Calculated properties

Formula  Symmetry  Theory  Result  measured
YSnF7  P2_1  r2SCAN shifted to the HSE06 gap  refractive index in the long-wavelength limit 1.45; electronic contribution to the dielectric constant 2.09; real refractive index (589 nm) 1.45; zero-frequency electronic birefringence Δn(0) 0.014; optical birefringence at 589 nm 0.015; Abbe number (νd) 90  -
C15H8F5NO3  P2_1  r2SCAN+rVV10 shifted to the HSE06 gap  refractive index in the long-wavelength limit 1.72; electronic contribution to the dielectric constant 2.95; real refractive index (589 nm) 1.76; zero-frequency electronic birefringence Δn(0) 0.332; optical birefringence at 589 nm 0.382; Abbe number (νd) 21  -
RbKSn2As2  P3m1  r2SCAN+rVV10 shifted to the HSE06 gap  refractive index in the long-wavelength limit 3.04; electronic contribution to the dielectric constant 9.22; real refractive index (589 nm) 3.69; zero-frequency electronic birefringence Δn(0) 0.350; optical birefringence at 589 nm 1.116; optical absorption edge at 1 μm⁻¹ (direct transitions only) 1.13 eV  -
Ba2NdAlO5  P21  r2SCAN shifted to the HSE06 gap  refractive index in the long-wavelength limit 1.89; electronic contribution to the dielectric constant 3.56; real refractive index (589 nm) 1.92; zero-frequency electronic birefringence Δn(0) 0.045; optical birefringence at 589 nm 0.048; Abbe number (νd) 39  -
C2H7O8P2Yb  P-1  r2SCAN+rVV10 shifted to the HSE06 gap  refractive index in the long-wavelength limit 1.58; electronic contribution to the dielectric constant 2.48; real refractive index (589 nm) 1.59; zero-frequency electronic birefringence Δn(0) 0.042; optical birefringence at 589 nm 0.046; Abbe number (νd) 62  -
FeCmO3  Pnma  r2SCAN+U shifted to the HSE06 gap  refractive index in the long-wavelength limit 2.29; electronic contribution to the dielectric constant 5.26; real refractive index (589 nm) 2.39; zero-frequency electronic birefringence Δn(0) 0.029; optical birefringence at 589 nm 0.035; Abbe number (νd) 18  -
Tl2MgSiS4  I-42m  r2SCAN shifted to the HSE06 gap  refractive index in the long-wavelength limit 2.55; electronic contribution to the dielectric constant 6.52; real refractive index (589 nm) 2.86; zero-frequency electronic birefringence Δn(0) 0.133; optical birefringence at 589 nm 0.146; optical absorption edge at 1 μm⁻¹ (direct transitions only) 2.24 eV  -
Na2DyHoS4  P2/m  r2SCAN shifted to the HSE06 gap  refractive index in the long-wavelength limit 2.22; electronic contribution to the dielectric constant 4.92; real refractive index (589 nm) 2.32; zero-frequency electronic birefringence Δn(0) 0.115; optical birefringence at 589 nm 0.142; Abbe number (νd) 16  -
TbOI  P4/nmm  r2SCAN+rVV10 shifted to the HSE06 gap  refractive index in the long-wavelength limit 2.13; electronic contribution to the dielectric constant 4.55; real refractive index (589 nm) 2.19; zero-frequency electronic birefringence Δn(0) 0.120; optical birefringence at 589 nm 0.135; Abbe number (νd) 27  -
Sn3PS4F3  R3  r2SCAN shifted to the HSE06 gap  refractive index in the long-wavelength limit 2.13; electronic contribution to the dielectric constant 4.53; real refractive index (589 nm) 2.24; zero-frequency electronic birefringence Δn(0) 0.094; optical birefringence at 589 nm 0.122; Abbe number (νd) 13  -
ordered ZnTe0.2Se0.8  R3m  r2SCAN shifted to the HSE06 gap  refractive index in the long-wavelength limit 2.54; electronic contribution to the dielectric constant 6.45; real refractive index (589 nm) 2.74; zero-frequency electronic birefringence Δn(0) 0.003; optical birefringence at 589 nm 0.079; optical absorption edge at 1 μm⁻¹ (direct transitions only) 2.21 eV  -
BiAlSe  P2_1/m  r2SCAN shifted to the HSE06 gap+SOC  refractive index in the long-wavelength limit 3.36; electronic contribution to the dielectric constant 11.3; real refractive index (589 nm) 3.63; zero-frequency electronic birefringence Δn(0) 0.991; optical birefringence at 589 nm 0.462; optical absorption edge at 1 μm⁻¹ (direct transitions only) 0.63 eV  -
Tb2CuB8O16  P21/c  r2SCAN shifted to the HSE06 gap  refractive index in the long-wavelength limit 1.66; electronic contribution to the dielectric constant 2.76; real refractive index (589 nm) 1.67; zero-frequency electronic birefringence Δn(0) 0.074; optical birefringence at 589 nm 0.079; Abbe number (νd) 81  -
C14H15NO3S  P2_1  r2SCAN+rVV10 shifted to the HSE06 gap  refractive index in the long-wavelength limit 1.74; electronic contribution to the dielectric constant 3.03; real refractive index (589 nm) 1.79; zero-frequency electronic birefringence Δn(0) 0.067; optical birefringence at 589 nm 0.078; Abbe number (νd) 22  -
MgMnSiO4  Pnma  r2SCAN+U shifted to the HSE06 gap  refractive index in the long-wavelength limit 1.70; electronic contribution to the dielectric constant 2.89; real refractive index (589 nm) 1.72; zero-frequency electronic birefringence Δn(0) 0.004; optical birefringence at 589 nm 0.005; Abbe number (νd) 59  -
LaAgO2  P6_3/mmc  r2SCAN shifted to the HSE06 gap  refractive index in the long-wavelength limit 2.06; electronic contribution to the dielectric constant 4.24; real refractive index (589 nm) 2.14; zero-frequency electronic birefringence Δn(0) 0.067; optical birefringence at 589 nm 0.089; Abbe number (νd) 19  -
SrCrTeO6  P312  r2SCAN shifted to the HSE06 gap  refractive index in the long-wavelength limit 1.93; electronic contribution to the dielectric constant 3.71; real refractive index (589 nm) 1.98; zero-frequency electronic birefringence Δn(0) 0.122; optical birefringence at 589 nm 0.144; Abbe number (νd) 20  -
Ba2Ni(PO4)2  P2_1/c  r2SCAN+U shifted to the HSE06 gap  refractive index in the long-wavelength limit 1.68; electronic contribution to the dielectric constant 2.84; real refractive index (589 nm) 1.70; zero-frequency electronic birefringence Δn(0) 0.010; optical birefringence at 589 nm 0.011; Abbe number (νd) 64  -
K2RuF5  C2/m  r2SCAN shifted to the HSE06 gap  refractive index in the long-wavelength limit 1.55; electronic contribution to the dielectric constant 2.39; real refractive index (589 nm) 1.57; zero-frequency electronic birefringence Δn(0) 0.019; optical birefringence at 589 nm 0.019; optical absorption edge at 1 μm⁻¹ (direct transitions only) 3.21 eV  -
Na2TmSbSe4  P2/m  r2SCAN+rVV10 shifted to the HSE06 gap  refractive index in the long-wavelength limit 2.86; electronic contribution to the dielectric constant 8.18; real refractive index (589 nm) 3.34; zero-frequency electronic birefringence Δn(0) 0.301; optical birefringence at 589 nm 0.558; optical absorption edge at 1 μm⁻¹ (direct transitions only) 2.05 eV  -
Li3MnV(PO4)2F2  P-1  r2SCAN+U shifted to the HSE06 gap  refractive index in the long-wavelength limit 1.68; electronic contribution to the dielectric constant 2.81; real refractive index (589 nm) 1.72; zero-frequency electronic birefringence Δn(0) 0.141; optical birefringence at 589 nm 0.214; Abbe number (νd) 10  -
AgCdAlTe3  Cm  r2SCAN+rVV10 shifted to the HSE06 gap  refractive index in the long-wavelength limit 2.73; electronic contribution to the dielectric constant 7.46; real refractive index (589 nm) 3.05; zero-frequency electronic birefringence Δn(0) 0.050; optical birefringence at 589 nm 0.300; optical absorption edge at 1 μm⁻¹ (direct transitions only) 1.60 eV  -
Ac2MgMnO6  Fm-3m  r2SCAN+U shifted to the HSE06 gap  refractive index in the long-wavelength limit 2.16; electronic contribution to the dielectric constant 4.64; real refractive index (589 nm) 2.21; Abbe number (νd) 28; optical absorption edge at 1 μm⁻¹ (direct transitions only) 4.24 eV; calculated optical absorption onset relative to Eg 0.35 eV  -
Na3InCr2Se6  C2/m  r2SCAN shifted to the HSE06 gap  refractive index in the long-wavelength limit 2.73; electronic contribution to the dielectric constant 7.46; real refractive index (589 nm) 3.31; zero-frequency electronic birefringence Δn(0) 0.283; optical birefringence at 589 nm 0.579; optical absorption edge at 1 μm⁻¹ (direct transitions only) 2.16 eV  -
KMgAlSb2  C2/m  r2SCAN+rVV10 shifted to the HSE06 gap  refractive index in the long-wavelength limit 2.95; electronic contribution to the dielectric constant 8.72; real refractive index (589 nm) 3.57; zero-frequency electronic birefringence Δn(0) 0.164; optical birefringence at 589 nm 0.352; optical absorption edge at 1 μm⁻¹ (direct transitions only) 1.48 eV  -
LiNbO3  Pnma  r2SCAN shifted to the HSE06 gap  refractive index in the long-wavelength limit 2.29; electronic contribution to the dielectric constant 5.24; real refractive index (589 nm) 2.39; zero-frequency electronic birefringence Δn(0) 0.043; optical birefringence at 589 nm 0.054; Abbe number (νd) 17  LiNbO3 (R3c): refractive index = 2.27 (at 700 nm, uniaxial), electronic permittivity = 4.5 (single crystal, at 1060 nm, square of refractive index at 1.06 um), size of the birefringence = 0.086 (single crystal, at 633 nm)
Tl4SnS3  P4/ncc  r2SCAN+rVV10 shifted to the HSE06 gap  refractive index in the long-wavelength limit 3.46; electronic contribution to the dielectric constant 11.9; real refractive index (589 nm) 4.21; zero-frequency electronic birefringence Δn(0) 0.195; optical birefringence at 589 nm 0.379; optical absorption edge at 1 μm⁻¹ (direct transitions only) 1.48 eV  -
Fr3Li2F5  Fmm2  r2SCAN shifted to the HSE06 gap+SOC  refractive index in the long-wavelength limit 1.57; electronic contribution to the dielectric constant 2.47; real refractive index (589 nm) 1.58; zero-frequency electronic birefringence Δn(0) 0.004; optical birefringence at 589 nm 0.004; Abbe number (νd) 69  -
C8H14Cl2Cu2N4S2  P2_1/c  r2SCAN+rVV10 shifted to the HSE06 gap  refractive index in the long-wavelength limit 1.90; electronic contribution to the dielectric constant 3.61; real refractive index (589 nm) 2.04; zero-frequency electronic birefringence Δn(0) 0.252; optical birefringence at 589 nm 0.392; optical absorption edge at 1 μm⁻¹ (direct transitions only) 2.59 eV  -
Rb2BePo2  Ibam  r2SCAN shifted to the HSE06 gap+SOC  refractive index in the long-wavelength limit 2.36; electronic contribution to the dielectric constant 5.57; real refractive index (589 nm) 2.67; zero-frequency electronic birefringence Δn(0) 0.150; optical birefringence at 589 nm 0.172; optical absorption edge at 1 μm⁻¹ (direct transitions only) 1.85 eV  -
Ag2ZnSiTe4  I-4  r2SCAN+rVV10 shifted to the HSE06 gap  refractive index in the long-wavelength limit 2.96; electronic contribution to the dielectric constant 8.74; real refractive index (589 nm) 3.60; zero-frequency electronic birefringence Δn(0) 0.020; optical birefringence at 589 nm 0.025; optical absorption edge at 1 μm⁻¹ (direct transitions only) 1.72 eV  -
Pb4GeTeS4  R3m  r2SCAN+rVV10 shifted to the HSE06 gap  refractive index in the long-wavelength limit 4.08; electronic contribution to the dielectric constant 16.7; real refractive index (589 nm) 5.36; zero-frequency electronic birefringence Δn(0) 0.068; optical birefringence at 589 nm 0.309; optical absorption edge at 1 μm⁻¹ (direct transitions only) 1.09 eV  -